{"formula": "wz-AlN with a cation-site Lu concentration of 16.7%", "case": "no applied stress, one SQS realization with cell contents Al40Lu8N48, uniformly poled (one domain)", "xc": "PBEsol", "remark": "the same calculation in r2SCAN+rVV10 missed its lab check", "33 component of the piezoelectric strain tensor d [pm/V]": 11.5, "31 component of the piezoelectric strain tensor d [pm/V]": -4.7, "15 component of the piezoelectric strain tensor d [pm/V]": -3.5, "d33,f of a substrate-clamped film along the c axis [pm/V]": 7.25}
{"formula": "wz-AlN:Be,Sn with 8.33% Be and 8.33% Sn as percentages of all cation sites", "case": "no applied stress, one SQS realization with cell contents Al40Be4Sn4N48, uniformly poled (one domain)", "xc": "PBEsol", "remark": "the same calculation in r2SCAN+rVV10 missed its lab check", "33 component of the piezoelectric strain tensor d [pm/V]": 6.9, "31 component of the piezoelectric strain tensor d [pm/V]": -2.8, "15 component of the piezoelectric strain tensor d [pm/V]": -3.3, "d33,f of a substrate-clamped film along the c axis [pm/V]": 5.08}
{"formula": "polar o-ZrO2 with 12.5% of the cations replaced by Sc and 3.12% of the O sites left vacant as compensation", "case": "cell and ions relaxed to zero stress, single Zr28Sc4O62 SQS cell, single-domain state, 1 along the long axis, 3 along P measured from the fluorite phase", "xc": "r²SCAN+rVV10", "remark": "not checked against measurements; the polar phase is strongly distorted; functionals disagree widely", "33 component of the piezoelectric strain tensor d [pm/V]": 0.8, "d33,f of a substrate-clamped film along the c axis [pm/V]": 0.30}
{"formula": "wurtzite Al0.75Sc0.25N with Ca on 2.08% of the cation sites and Si on 2.08% of the cation sites", "case": "stress-free, one quasi-random Al34Sc12SiCaN48 cell, single domain", "xc": "r²SCAN+rVV10", "remark": "this method missed its lab check", "33 component of the piezoelectric strain tensor d [pm/V]": 13.9, "31 component of the piezoelectric strain tensor d [pm/V]": -5.3, "15 component of the piezoelectric strain tensor d [pm/V]": -3.0, "d33,f of a substrate-clamped film along the c axis [pm/V]": 8.54}
{"formula": "wurtzite AlN with Sb on 8.33% of the cation sites", "case": "stress-free, one quasi-random Al44Sb4N48 cell, single domain", "xc": "r²SCAN+rVV10", "remark": "this method missed its lab check", "33 component of the piezoelectric strain tensor d [pm/V]": 3.3, "31 component of the piezoelectric strain tensor d [pm/V]": -1.7, "15 component of the piezoelectric strain tensor d [pm/V]": -1.2, "d33,f of a substrate-clamped film along the c axis [pm/V]": 2.32}
{"formula": "polar o-HfO2 co-doped on the cation sublattice with Al (3.12%) and V (3.12%)", "case": "cell and ions relaxed to zero stress, single Hf30AlVO64 SQS cell, single-domain state, 1 along the long axis, 3 along P measured from the fluorite phase", "xc": "PBEsol", "remark": "not checked against measurements", "33 component of the piezoelectric strain tensor d [pm/V]": -1.6, "31 component of the piezoelectric strain tensor d [pm/V]": -7.1, "32 component of the piezoelectric strain tensor d [pm/V]": -1.6, "15 component of the piezoelectric strain tensor d [pm/V]": -6.0, "24 component of the piezoelectric strain tensor d [pm/V]": 10.5, "d33,f of a substrate-clamped film along the c axis [pm/V]": -3.99}
{"formula": "wz-AlN:Mg,Si with 4.17% Mg and 4.17% Si as percentages of all cation sites", "case": "no applied stress, one SQS realization with cell contents Al44Mg2Si2N48, uniformly poled (one domain)", "xc": "r²SCAN+rVV10", "remark": "this method missed its lab check", "33 component of the piezoelectric strain tensor d [pm/V]": 5.2, "31 component of the piezoelectric strain tensor d [pm/V]": -2.1, "15 component of the piezoelectric strain tensor d [pm/V]": -2.6, "d33,f of a substrate-clamped film along the c axis [pm/V]": 3.97}
{"formula": "polar o-ZrO2 with 12.5% of the cations replaced by Sm and 3.12% of the O sites left vacant as compensation", "case": "cell and ions relaxed to zero stress, single Zr28Sm4O62 SQS cell, single-domain state, 1 along the long axis, 3 along P measured from the fluorite phase", "xc": "r²SCAN+rVV10", "remark": "not checked against measurements; a more distorted form of the stress-free polar phase is lower", "33 component of the piezoelectric strain tensor d [pm/V]": -2.4, "31 component of the piezoelectric strain tensor d [pm/V]": 2.4, "32 component of the piezoelectric strain tensor d [pm/V]": -3.0, "15 component of the piezoelectric strain tensor d [pm/V]": 0.7, "24 component of the piezoelectric strain tensor d [pm/V]": 12.8, "d33,f of a substrate-clamped film along the c axis [pm/V]": -2.71}
{"formula": "wz-GaN:Ca,Hf with 12.5% Ca and 12.5% Hf as percentages of all cation sites", "case": "no applied stress, one SQS realization with cell contents Ga36Ca6Hf6N48, uniformly poled (one domain)", "xc": "PBEsol", "remark": "the same calculation in r2SCAN+rVV10 missed its lab check", "33 component of the piezoelectric strain tensor d [pm/V]": 8.9, "31 component of the piezoelectric strain tensor d [pm/V]": -3.7, "15 component of the piezoelectric strain tensor d [pm/V]": -3.8, "d33,f of a substrate-clamped film along the c axis [pm/V]": 5.62}
{"formula": "wz-GaN with a cation-site In concentration of 33.3%", "case": "no applied stress, one SQS realization with cell contents Ga32In16N48, uniformly poled (one domain)", "xc": "PBEsol", "remark": "the same calculation in r2SCAN+rVV10 missed its lab check", "33 component of the piezoelectric strain tensor d [pm/V]": 4.2, "31 component of the piezoelectric strain tensor d [pm/V]": -2.2, "15 component of the piezoelectric strain tensor d [pm/V]": -4.7, "d33,f of a substrate-clamped film along the c axis [pm/V]": 2.93}
{"formula": "wurtzite Al0.67Sc0.33N with substitutional Ca (4.17% of cations) and substitutional O (4.17% of anions)", "case": "no applied stress, one SQS realization with cell contents Al30Sc16Ca2N46O2, uniformly poled (one domain)", "xc": "r²SCAN+rVV10", "remark": "this method missed its lab check", "33 component of the piezoelectric strain tensor d [pm/V]": 31.7, "31 component of the piezoelectric strain tensor d [pm/V]": -11.0, "15 component of the piezoelectric strain tensor d [pm/V]": -2.3, "d33,f of a substrate-clamped film along the c axis [pm/V]": 15.84}
{"formula": "Pca21-phase ZrO2 doped with 6.25% Gd and 3.12% Ce (cation-site basis) and containing 1.56% compensating O vacancies (O-site basis)", "case": "cell and ions relaxed to zero stress, single Zr29Gd2CeO63 SQS cell, single-domain state, 1 along the long axis, 3 along P measured from the fluorite phase", "xc": "LDA", "remark": "not checked against measurements", "33 component of the piezoelectric strain tensor d [pm/V]": -3.5, "31 component of the piezoelectric strain tensor d [pm/V]": 1.7, "32 component of the piezoelectric strain tensor d [pm/V]": -3.7, "15 component of the piezoelectric strain tensor d [pm/V]": 0.1, "24 component of the piezoelectric strain tensor d [pm/V]": 11.0, "d33,f of a substrate-clamped film along the c axis [pm/V]": -4.23}
{"formula": "wurtzite Al0.75Sc0.25N with Be on 2.08% of the cation sites and O on 2.08% of the anion sites", "case": "stress-free, one quasi-random Al35Sc12BeN47O cell, single domain", "xc": "r²SCAN+rVV10", "remark": "this method missed its lab check", "33 component of the piezoelectric strain tensor d [pm/V]": 15.2, "31 component of the piezoelectric strain tensor d [pm/V]": -5.6, "15 component of the piezoelectric strain tensor d [pm/V]": -2.4, "d33,f of a substrate-clamped film along the c axis [pm/V]": 9.33}
{"formula": "wz-Al0.67Sc0.33N with a cation-site Ga concentration of 50%", "case": "no applied stress, one SQS realization with cell contents Ga24Sc16Al8N48, uniformly poled (one domain)", "xc": "r2SCAN", "remark": "the same calculation in r2SCAN+rVV10 missed its lab check", "33 component of the piezoelectric strain tensor d [pm/V]": 12.8, "31 component of the piezoelectric strain tensor d [pm/V]": -5.0, "15 component of the piezoelectric strain tensor d [pm/V]": -2.9, "d33,f of a substrate-clamped film along the c axis [pm/V]": 7.59}
{"formula": "polar o-Hf0.5Zr0.5O2 co-doped on the cation sublattice with Mg (3.12%) and W (3.12%)", "case": "cell and ions relaxed to zero stress, single Hf15Zr15MgWO64 SQS cell, single-domain state, 1 along the long axis, 3 along P measured from the fluorite phase", "xc": "r²SCAN+rVV10", "remark": "not checked against measurements", "33 component of the piezoelectric strain tensor d [pm/V]": -2.4, "31 component of the piezoelectric strain tensor d [pm/V]": -4.1, "32 component of the piezoelectric strain tensor d [pm/V]": -2.2, "15 component of the piezoelectric strain tensor d [pm/V]": -3.6, "24 component of the piezoelectric strain tensor d [pm/V]": 7.4, "d33,f of a substrate-clamped film along the c axis [pm/V]": -4.22}
{"formula": "polar o-Hf0.5Zr0.5O2 with 18.8% of the cations replaced by Sb and 4.69% of the O sites left vacant as compensation", "case": "cell and ions relaxed to zero stress, single Hf13Zr13Sb6O61 SQS cell, single-domain state, 1 along the long axis, 3 along P measured from the fluorite phase", "xc": "LDA", "remark": "not checked against measurements; uncertain, as one strain is very soft", "33 component of the piezoelectric strain tensor d [pm/V]": -1.8, "31 component of the piezoelectric strain tensor d [pm/V]": -2.5, "32 component of the piezoelectric strain tensor d [pm/V]": -2.6, "15 component of the piezoelectric strain tensor d [pm/V]": -4.4, "24 component of the piezoelectric strain tensor d [pm/V]": 6.2}
{"formula": "wz-GaN:Be,Si with 16.7% Be and 16.7% Si as percentages of all cation sites", "case": "no applied stress, one SQS realization with cell contents Ga32Be8Si8N48, uniformly poled (one domain)", "xc": "r2SCAN", "remark": "the same calculation in r2SCAN+rVV10 missed its lab check", "33 component of the piezoelectric strain tensor d [pm/V]": 1.7, "31 component of the piezoelectric strain tensor d [pm/V]": -0.8, "15 component of the piezoelectric strain tensor d [pm/V]": -1.4, "d33,f of a substrate-clamped film along the c axis [pm/V]": 1.38}
{"formula": "wurtzite AlN in which Ca replaces 12.5% of the cations and 4.17% of the N sites are left vacant for charge compensation", "case": "no applied stress, one SQS realization with cell contents Al42Ca6N46, uniformly poled (one domain)", "xc": "PBEsol", "remark": "the same calculation in r2SCAN+rVV10 missed its lab check", "33 component of the piezoelectric strain tensor d [pm/V]": 10.4, "31 component of the piezoelectric strain tensor d [pm/V]": -4.4, "15 component of the piezoelectric strain tensor d [pm/V]": -4.9, "d33,f of a substrate-clamped film along the c axis [pm/V]": 6.94}
{"formula": "wurtzite AlN with Mg on 37.5% of the cation sites and Mo on 12.5% of the cation sites", "case": "stress-free, one quasi-random Al24Mg18Mo6N48 cell, single domain", "xc": "HSE06", "remark": "the same calculation in r2SCAN+rVV10 missed its lab check; an electronic state is unsure", "33 component of the piezoelectric strain tensor d [pm/V]": 23.7, "31 component of the piezoelectric strain tensor d [pm/V]": -6.8, "15 component of the piezoelectric strain tensor d [pm/V]": -2.9, "d33,f of a substrate-clamped film along the c axis [pm/V]": 15.53}
{"formula": "wz-ZnO:Li,B with 16.7% Li and 16.7% B as percentages of all cation sites", "case": "no applied stress, one SQS realization with cell contents Zn32Li8B8O48, uniformly poled (one domain)", "xc": "r2SCAN", "remark": "the same calculation in r2SCAN+rVV10 missed its lab check", "33 component of the piezoelectric strain tensor d [pm/V]": 14.1, "31 component of the piezoelectric strain tensor d [pm/V]": -6.2, "15 component of the piezoelectric strain tensor d [pm/V]": -9.2, "d33,f of a substrate-clamped film along the c axis [pm/V]": 8.15}
{"formula": "wz-GaN:Li,Hf with 4.17% Li and 8.33% Hf as percentages of all cation sites", "case": "no applied stress, one SQS realization with cell contents Ga42Hf4Li2N48, uniformly poled (one domain)", "xc": "r²SCAN+rVV10", "remark": "this method missed its lab check", "33 component of the piezoelectric strain tensor d [pm/V]": 4.3, "31 component of the piezoelectric strain tensor d [pm/V]": -2.0, "15 component of the piezoelectric strain tensor d [pm/V]": -3.4, "d33,f of a substrate-clamped film along the c axis [pm/V]": 3.04}
{"formula": "wz-AlN:Ca,Zr with 12.5% Ca and 12.5% Zr as percentages of all cation sites", "case": "no applied stress, one SQS realization with cell contents Al36Ca6Zr6N48, uniformly poled (one domain)", "xc": "r²SCAN+rVV10", "remark": "this method missed its lab check", "33 component of the piezoelectric strain tensor d [pm/V]": 13.4, "31 component of the piezoelectric strain tensor d [pm/V]": -5.2, "15 component of the piezoelectric strain tensor d [pm/V]": -3.2, "d33,f of a substrate-clamped film along the c axis [pm/V]": 8.35}
{"formula": "orthorhombic Pca2_1 Hf0.5Zr0.5O2:Y (6.25% of cation sites) with compensating vacancies on 1.56% and additional uncompensated vacancies on 1.56% of the O sites", "case": "cell and ions relaxed to zero stress, single Hf15Zr15Y2O62 SQS cell, single-domain state, 1 along the long axis, 3 along P measured from the fluorite phase", "xc": "r²SCAN+rVV10", "remark": "not checked against measurements", "33 component of the piezoelectric strain tensor d [pm/V]": -3.0, "31 component of the piezoelectric strain tensor d [pm/V]": -1.6, "32 component of the piezoelectric strain tensor d [pm/V]": -2.6, "15 component of the piezoelectric strain tensor d [pm/V]": -2.6, "24 component of the piezoelectric strain tensor d [pm/V]": 6.9, "d33,f of a substrate-clamped film along the c axis [pm/V]": -4.32}
{"formula": "wurtzite GaN with Hf on 12.5% of the cation sites and compensating vacancies on 4.17% of the cation sites", "case": "stress-free, one quasi-random Ga40Hf6N48 cell, single domain", "xc": "LDA", "remark": "the same calculation in r2SCAN+rVV10 missed its lab check", "33 component of the piezoelectric strain tensor d [pm/V]": 6.7, "31 component of the piezoelectric strain tensor d [pm/V]": -2.6, "15 component of the piezoelectric strain tensor d [pm/V]": -3.3, "d33,f of a substrate-clamped film along the c axis [pm/V]": 4.81}